DFT results

At the GGA-PBEsol level, the (100) surface plane of cobalt copper oxide (CoCuO4) in Cmmm (9.1-Å-thick slab) (remark: doubtful) shows a net spin moment of 0.3 μB/atom.

At the GGA-PBEsol level, the (001) surface plane of iron monoboride (FeB) in Cmcm (10.3-Å-thick slab) shows a net spin moment of 0.7 μB/atom.

According to GGA-PBE, the (010) surface of FeNi3B4 in Amm2 (7.1 Å film) has a net spin moment of 0.2 μB/atom.

According to GGA-PBEsol, the (110) surface plane of iron cobalt boride (FeCoB) in Fmmm (5.3-Å-thick slab) has a net spin moment of 1.1 μB/atom.

According to BLYP, the (010) surface plane of intermetallic PtNiCu2 in Cm (7.9-Å-thick slab) has a net spin moment of 0.1 μB/atom.

At the DFT-LDA level, the (001) surface of rutile VO2 in P42/mnm (4.3 Å film) shows a net spin moment of 0.1 μB/atom.

At the HSE03 level, the (001) surface plane of manganese zinc sulfide (Mn2ZnS3) in Immm (5.3-Å-thick slab) (remark: not the ground state) shows a net spin moment of 1.7 μB/atom.

According to HSE03, vanadium diselenide (VSe2) in P-3m1 (remark: not the ground state) has a net spin moment of 0.4 μB/atom.

According to r²SCAN, the (110) surface plane of intermetallic CoFe in Pm-3m (4.0-Å-thick slab) has a net spin moment of 2.4 μB/atom.

At the DFT-LDA level, the (110) surface plane of L21 MnFe2Si (7.8-Å-thick slab) (remark: doubtful) shows a net spin moment of 0.5 μB/atom.

At the r²SCAN level, the (110) surface plane of titanium chromium nitride (TiCrN2) in P4/mmm (8.4-Å-thick slab) shows a net spin moment of 0.7 μB/atom.

According to HSE, a (110) thin film of hafnium vanadium oxide (HfVO4) (~7 Å thick ({100} of the parent tetragonal lattice), outermost O replaced by Se) (remark: doubtful) has a net spin moment of 0.2 μB/atom.

At the GGA-PBEsol level, a 2D sheet of Mn2 P1 Sb1 Se6 in R3 (N = 2 layers) shows a net spin moment of 0.8 μB/atom.

According to HSE, a 2D sheet of vanadium tin sulfide (VSnS4) in P2/m (1 layer thick) has a net spin moment of 0.2 μB/atom.

According to DFT-LDA, LiMnAs in P4/nmm (remark: not the ground state) has a net spin moment of 0.5 μB/atom.

At the r²SCAN level, a (110) thin film of intermetallic NiPd (≈8-Å-thick layer, film plane {100} in the underlying cubic frame, outermost Ni exchanged for Au) shows a net spin moment of 0.4 μB/atom.